{"formula": "amorphous oxide of In and Zn in the atomic ratio 1:2", "case": "In atom (with a share of the trapped electrons; neighbours O at 2.18, 2.21, 2.22 and 2.35 Å; nearest metal Zn at 2.65 Å; 1.7 Å from the defect) at an O vacancy (charge 0; the missing O was bonded to 2 In and 2 Zn; nearest metals In at 1.7 Å, Zn at 2.1 Å, Zn at 2.4 Å, In at 2.6 Å and Zn at 3.2 Å)", "xc": "LAK ΔSCF on r2SCAN geometries", "remark": "not checked against measurements; a learned potential made the glass; it may ionize in a larger cell", "ΔBE(In 3d) relative to the In mean in the defect-free film [eV]": -0.35}
{"formula": "amorphous Ta₅₀Si₂₀N₃₀ with one added Ti atom", "case": "inserted into the largest voids, then relaxed, average over sites", "xc": "r2SCAN", "remark": "this method missed its lab check; a learned potential made the glass; an estimate, as the glass settled further at some sites; other atoms move most in some hops; single hops understate the barrier to diffusion", "saddle-point solution energy of the lowest-barrier hop vs. bulk Ti [eV]": 1.00}
{"formula": "[GaBr(H₂O)₅]²⁺ + Br⁻ = [GaBr₂(H₂O)₄]⁺ + H₂O in aqueous solution", "xc": "PBE0-D3(BJ)/SMD//B3LYP-D4 with no outer waters", "remark": "the same calculation in ωB97M-V/SMD missed its lab check; the method's mean absolute error on like measurements is 10.0 log units", "log stability constant (log₁₀ K) at 25 °C": 8.0}
{"formula": "an isolated pair of neutral La and Pb atoms", "case": "lowest electronic state found, classical scattering by the repulsive part of the potential, by centre-of-mass energy", "xc": "scalar-relativistic Hartree-Fock", "remark": "not checked against measurements", "momentum transfer cross-section σ_mt at a collision energy of 100 eV [Å²]": 6.64, "momentum transfer cross-section σ_mt at a collision energy of 300 eV [Å²]": 4.18, "momentum transfer cross-section σ_mt at a collision energy of 1000 eV [Å²]": 2.39, "momentum transfer cross-section σ_mt at a collision energy of 3000 eV [Å²]": 1.33}
{"formula": "clean (001) face of HfO₂ in the monoclinic phase", "case": "O atom (bonded to H and C, and to Hf of the surface; donating an H bond to O) of intact adsorbed iPrOH, surface concentration Γ = 0.95 nm⁻²", "xc": "r2SCAN ΔSCF on r2SCAN+rVV10 geometries", "remark": "its lab check passed, but had no case like this; the surface is metastable, as it has a lower form; at best metastable, as a reacted form is lower; a bond of the surface opens", "O 1s binding energy (referenced to the vacuum level of the adsorbate-free surface, calibrated to one measured line) [eV]": 538.86, "O 1s relative binding energy (substrate line set to zero) [eV]": 2.81, "initial-state contribution to the O 1s core-level shift relative to the substrate peak [eV]": 1.85, "final-state relaxation term in BE(O 1s) − BE(substrate O 1s) [eV]": 0.96}
{"formula": "trisilylamine adsorbed on bare bixbyite Y2O3(111)", "case": "coverage 0.52 per nm², reacted: split into Si2NH6 (on Y) and SiH3 (on O), 1 Si-N bond opened", "xc": "ωB97M-V//r2SCAN+rVV10", "remark": "not checked against measurements; other products may be lower", "ΔE_ads, reactive, from the gas phase (exothermic < 0) [eV]": -2.87}
{"formula": "amorphous In-Ga-Zn oxide (In:Ga:Zn = 1:3:6)", "case": "O atom (bonded to 1 Ga and 2 Zn; 2.73 Å from the defect) at interstitial H (charge -1; as H on metal; nearest metals Zn at 1.7 Å, Ga at 1.9 Å, Zn at 2.1 Å, Ga at 2.4 Å and Zn at 2.9 Å)", "xc": "r2SCAN", "remark": "not checked against measurements; a learned potential made the glass; usually not the lowest form at this charge; without the cell's charged background, about 0.2 eV higher per unit of positive charge; with the core hole its sign may differ", "O 1s BE shift (initial state only) vs. mean O BE of the defect-free film [eV]": -0.47, "initial-state contribution to the O 1s binding energy shift, referenced to the same atom with no defect present [eV]": 0.07}
{"formula": "gaseous BHI2", "case": "name: diiodoborane", "xc": "binary-encounter-Bethe (BEB) theory on G0W0 levels//ωB97X-D3(BJ)", "remark": "this method missed its lab check", "total electron ionization (EI) cross-section maximum [Å²]": 13.3}
{"formula": "As vacancy in the interfacial region between Al₂O₃ and the Ga-terminated GaAs(001) substrate", "case": "distance into GaAs from interface 1 of 1.7 Å, interface 1 being the upper (001) face of GaAs with cation termination, against Al₂O₃, neighbours 4 Ga", "xc": "HSE06", "remark": "one site in one model; a metastable level; the defect moves or rebonds away from this site; includes a wider rearrangement of the stack; a lower state of another sort isn't counted; not converged with the cell's size; this method missed its lab check", "vertical trap level above E_V of GaAs, charge state 0 → +1 [eV]": 0.56, "structural relaxation energy after vertical charging, q = 0 to q = +1 [eV]": 0.35, "mass-weighted displacement ΔQ between charge states +1 and 0 [amu^½ Å]": 4.3}
{"formula": "CC(O)CCHO* → CC(O)CCO* + H* on Ir(100)", "xc": "RPBE//rev-vdW-DF2", "forward activation barrier from the adsorbed reactant [eV]": 0.96}
{"formula": "TaB₂ (tantalum boride)", "sg": "P6/mmm", "case": "oxygen trapped by the boron vacancy, O coordinated by 1 B", "xc": "PBEsol on rescaled r2SCAN geometries", "remark": "not checked against measurements; the real crystal is probably full of vacancies, unlike this ideal one", "vacancy trapping energy of interstitial oxygen neglecting zero-point energy (positive when trapping is favorable) [eV]": 0.70, "energy released when the vacancy captures an interstitial O atom (positive if exothermic, with r²SCAN zero-point correction) [eV]": 0.73}
{"formula": "amorphous Ta2O5 between TiN(001) electrodes with 5.2 more O per nm²", "case": "O atom (bonded to 2 Ta at 1.87 to 1.92 Å with an angle of 157°; 3.4 Å from the defect's centre; 5.2 Å into the amorphous Ta2O5 from the electrode's outer plane) at N on O's site (2.0 Å into the amorphous Ta2O5 from the electrode's outer plane) in a stack", "xc": "PBEsol ΔSCF on r2SCAN geometries", "remark": "atoms' shifts narrowly missed their lab check; one small model of the interface; the shift's zero is unsure by a few tenths of an eV", "O 1s binding energy shift with respect to the average in defect-free amorphous Ta₂O₅ at 3–5.5 Å from the metal [eV]": -0.16, "initial-state part of the O 1s XPS chemical shift, measured from the mean line position 3–5.5 Å away from the metal in amorphous Ta₂O₅ with the defect absent [eV]": -0.18, "final-state component of the O 1s CLS vs. the mean line in defect-free a-Ta₂O₅ at 3–5.5 Å from the metal [eV]": 0.02}
{"formula": "hydrolytic Si–Si scission of Si(OH)₃-Si(GeH₃)₃, a cluster model for SiGe, in water", "case": "extra explicit H2O: 3, medium: pure water, mechanism: direct with no adduct", "xc": "LC-ωPBE-D3(BJ)/SMD//B3LYP-D4", "remark": "this method missed its lab check", "largest free energy barrier at 25 °C measured from the reactants or any preceding minimum [kJ mol⁻¹]": 96.8, "log10 of the pseudo-first-order Eyring rate constant per bond in s⁻¹ at 25 °C in pure water": -4.2}
{"formula": "amorphous SiO₂ surface with 4.1 OH groups per nm²", "case": "band of the symmetric C-H stretch of CH2 bonded to C and N (2 modes per cell) at the reacting site before the step O-H* + (O)2Hf(NEtMe)2* → (O)3Hf(NEtMe)* + HNEtMe (earlier: Hf(NEtMe)4 binds at O-H and loses NEtMe as HNEtMe, then the grafted group loses NEtMe as HNEtMe to another O-H), simulation cell of 1.5 nm²", "xc": "PBEsol", "remark": "one small patch, and a learned potential made the glass", "⟨d⟩ of the stretching bonds [angstrom]": 1.112}
{"formula": "CH₃C(O)CHCHCHCH adsorbed on the Pt (111) facet", "xc": "rev-vdW-DF2", "net Bader charge of the adsorbate [e]": -0.07, "adsorption-induced work function shift Δφ for a surface area of 1.29 nm² per adsorbate [eV]": -0.81, "highest-frequency harmonic mode of the adsorbate [cm-1]": 3048}
{"formula": "H-terminated Si(110) (apart from the reaction site)", "case": "band of the antisymmetric Si-Cl stretch of Cl bonded to Si (2 modes per cell) at the reacting site after the step SiCl4(g) → SiCl3* + Cl* (at two bonded surface atoms (bare Si and bare Si)), simulation cell of 1.3 nm²", "xc": "rev-vdW-DF2", "remark": "the product may have lower forms", "⟨d⟩ of the stretching bonds [angstrom]": 2.065}
{"formula": "all-amorphous ZrO₂-on-Al₂O₃ stack", "case": "O atom (bonded to 4 Zr at 2.15 to 2.33 Å; 2.3 Å from the defect's centre; 5.9 Å into the amorphous ZrO2 from the interface) at an O vacancy (charge 0; 5.7 Å into the amorphous ZrO2 from the interface) in a stack", "xc": "r2SCAN ΔSCF on HSE06 geometries", "remark": "atoms' shifts narrowly missed their lab check; one small model of the interface; includes a wider rearrangement of the stack", "O 1s core-level shift with respect to the mean binding energy in the interior of a-ZrO₂ without the defect [eV]": 0.45}
{"formula": "gas-phase ligand exchange Al(CH3)2Cl + Al(N(CH3)2)3 → Al(N(CH3)2)(CH3)Cl + Al(N(CH3)2)2(CH3)", "xc": "PW6B95-D3(BJ)//ωB97X-D3(BJ)", "remark": "not checked against measurements", "Δ_rH(298 K) [kJ mol⁻¹]": -11.6}
{"formula": "reaction Rh(CH2CHCH2)* → Rh* + CH2CHCH2* on Si-terminated MnP-type RhSi(011) (axes b < a < c) precovered with 15.2 Si per nm²", "case": "A = 1.58 nm²", "xc": "harmonic transition-state theory on r2SCAN+rVV10//rev-vdW-DF2", "remark": "the same calculation in rev-vdW-DF2 missed its lab check on clean surfaces' barriers; the saddle has no imaginary mode on a rigid slab; the surface itself rearranges", "log10(k_f/s⁻¹) at 200 °C": 4.5, "log10(k_f/s⁻¹) at 300 °C": 6.0, "log10(k_f/s⁻¹) at 400 °C": 7.1, "log10 of the reverse rate coefficient in s⁻¹ per surface site at 300 °C, for unit coverages of the reacting species": 6.2}
{"formula": "heavily doped Si (Fd-3m) with V substituting for 1.56% of the host atoms (7.7×10²⁰ cm⁻³)", "case": "periodic charge-neutral doping, pristine r2SCAN lattice constants, SOC not included", "xc": "HSE06 on r2SCAN geometries", "remark": "not checked against measurements; its carriers are neither clearly free nor bound; the valence band edge is ill-defined", "second-lowest majority-spin V d conduction-band level, mean energy above the VBM [eV]": 1.96, "bottom of the second-lowest majority-spin V d level in the conduction band above the valence band edge [eV]": 1.96, "upper edge of the second-lowest majority-spin vanadium d level in the conduction band above the valence-band maximum [eV]": 1.96, "filling of the second majority-spin V d level counted up from the lowest, in the conduction band [%]": 0.0, "V projection of the second-lowest majority-spin V d-like band in the CB [%]": 45}
{"formula": "isolated Ti adatom on free-standing 1H-phase monolayer MoS₂ with one S vacancy in the top surface, strained biaxially by +2% (tensile)", "case": "binding site reached from above, in-plane periodic sheet, 80 atoms per cell excluding the adatom", "xc": "HSE06+rVV10 on r2SCAN+rVV10 geometries", "HOMO energy relative to the vacuum level on the atom's side [eV]": -5.89, "energy of the lowest unoccupied state referenced to the atom-side vacuum level [eV]": -4.35}
{"formula": "a-In–Ga–Zn–O with cation ratio In:Ga:Zn = 2:1:2", "case": "In atom (bonded to 5 O; to 6 O without the defect; 2.25 Å from the defect) at an O vacancy holding two H (charge +2; as one H on metal and a hydroxyl; the missing O was bonded to 3 In and 1 Zn; nearest metals Zn at 1.9 Å, In at 2.1 Å, In at 2.2 Å, Ga at 3.7 Å and In at 3.8 Å)", "xc": "r2SCAN", "remark": "such values missed their lab check, which had only other elements; a learned potential made the glass", "C_Q (e²qQ/h) of ¹¹⁵In [MHz]": 190, "quadrupolar asymmetry": 0.87}
{"formula": "CH₃CH₂CH₃* on Al-terminated NiAl(100)", "xc": "optB88-vdW//rev-vdW-DF2", "remark": "the same calculation in rev-vdW-DF2 missed its lab check", "ΔE_ads (negative for stable adsorption) [eV]": -0.33, "formation energy w.r.t. CH₄(g) + H₂(g) [eV]": 1.00}
{"formula": "CH3OH adsorbed on Rh(111) precovered with 3.0 PF3 per nm²", "case": "1.01 nm² cell", "xc": "optB88-vdW//rev-vdW-DF2", "remark": "the same calculation in rev-vdW-DF2 missed its lab check on clean surfaces", "ΔE_ads (negative for stable adsorption) [eV]": -0.86, "change in adsorption energy relative to the clean surface (positive = weaker binding) [eV]": -0.16}
{"formula": "bilayer of α-In2Se3-type Ga2Te3 (fourfold side down) sliding from AbBcA BcCaB to AbBcA CaAbC stacking", "case": "atomic planes listed from the bottom, A/B/C for anions and a/b/c for cations", "xc": "rev-vdW-DF2", "remark": "not checked against measurements; rough, as the gap is nearly or fully closed; a layer's own planes slip at some shifts, so it may keep its form only by symmetry", "change in the electrostatic potential rise from the vacuum below to the vacuum above [mV]": 51.3, "switchable 2D polarisation (half the magnitude of the change in vertical dipole per unit area) [pC/m]": 0.227}
{"formula": "all-amorphous SiO₂-on-InGaZnO₄ stack", "case": "Ga atom (bonded to 4 O at 1.82 to 1.90 Å; 3.8 Å from the defect's centre; 2.8 Å into the amorphous InGaZnO4 from the interface) at interstitial O (charge 0; 6.2 Å into the amorphous InGaZnO4 from the interface) in a stack", "xc": "r2SCAN ΔSCF on HSE06 geometries", "remark": "atoms' shifts narrowly missed their lab check; one small model of the interface; includes a wider rearrangement of the stack; atoms move off their sites", "change in the same atom's Ga 2p binding energy on introducing the defect [eV]": -0.01}
{"formula": "lattice diffusion of Ag in Ru", "xc": "r2SCAN", "remark": "this method missed its lab check", "E_m of the Ag–vacancy complex on Ru sites [eV]": 2.36}
{"formula": "amorphous oxide of In and Ga in the atomic ratio 1:2", "case": "O atom (bonded to 1 In and 2 Ga at 1.83 to 2.31 Å), non-defective cell, melt-quench realization 6", "xc": "HSE06 on r2SCAN geometries", "remark": "such values missed their lab check; a learned potential made the glass", "nuclear quadrupole coupling constant C_Q of ¹⁷O [MHz]": 5.01}
{"formula": "hydroxylated wurtzite ZnO(10-10), with 3.0 terminal OH, 3.0 bridging OH and 3.0 H2O per nm²", "case": "etch step *Zn + *OH + HF(g) + HF(g) → *Zn-F + HF(g) + H2O(g) (HF turning OH into H2O, with a second HF as the proton's relay), in-plane cell area of 1.34 nm²", "xc": "RPBE//r2SCAN+rVV10", "remark": "not checked against measurements; a barrierless path may exist; a higher saddle may lie on the way; the saddle covers only a later part of the step", "barrier height above the first point on the reaction path [eV]": 0.02, "E(TS) − E(separated reactants) [eV]": -0.69, "overall barrier height (greatest energy of any state above any preceding one, desorption steps included) [eV]": 0.66}
{"formula": "amorphous oxide of In and Ga in the atomic ratio 2:1", "case": "In atom (bonded to 6 O at 2.11 to 2.29 Å), non-defective cell, melt-quench realization 3", "xc": "r2SCAN", "remark": "such values missed their lab check, which had only other elements; a learned potential made the glass", "C_Q (e²qQ/h) of ¹¹⁵In [MHz]": 133, "quadrupolar asymmetry": 0.85}
{"formula": "reaction SiH2Cl2* → SiH2Cl* + Cl* on Si-terminated PtSi(011) (axes b < a < c) precovered with 3.8 CH3 per nm²", "case": "A = 1.58 nm²", "xc": "harmonic transition-state theory on optB88-vdW//rev-vdW-DF2", "remark": "the same calculation in rev-vdW-DF2 missed its lab check on clean surfaces' barriers", "log10(k_f/s⁻¹) at 200 °C": 7.3, "log10(k_f/s⁻¹) at 300 °C": 8.1, "log10(k_f/s⁻¹) at 400 °C": 8.6, "log10 of the reverse rate coefficient in s⁻¹ per surface site at 300 °C, for unit coverages of the reacting species": -3.2, "decadic logarithm of the reactive sticking coefficient at 300 °C in the absence of blocking by the layer": -3.3}
{"formula": "MgZn₃Se₄ (magnesium zinc selenide)", "sg": "P-43m", "case": "Na_Zn defect, chemically ordered alloy", "xc": "DD-RSH-CAM", "remark": "a lower state may be missing; a charge may not be stable; this method missed its lab check on levels", "ZPL position for electron capture by a center of charge 0 [eV]": 2.87, "relaxation energy E_rel (electron capture, initial charge 0) [eV]": 0.44, "average phonon energy ⟨ħω⟩ for electron trapping at a defect of charge 0 [meV]": 24, "Huang–Rhys factor (lower bound) for electron capture in the 0 charge state": 18.1, "classical ΔE_b for nonradiative electron capture at charge 0 [eV]": 3.36, "luminescence band maximum for radiative capture of an electron by the defect with charge 0 [eV]": 2.43}